Simulation summary

* a-SiO$_{2}$ surface at a coverage of 4.1 OH/nm², band of the bend of OH bonded to Si (the lower in wavenumber of 2 such; 2 modes per cell) at the reacting site before the step O-H* + O-HfCl3* → (O)2HfCl2* + HCl (earlier: HfCl4 binds at O-H and loses Cl as HCl), A$_{cell}$ = 1.5 nm²: PBEsol (remark: not checked against measurements; one small patch, and a learned potential made the glass; rough, from few k-points) IR intensity per cell summed over both in-plane directions 590 km/mol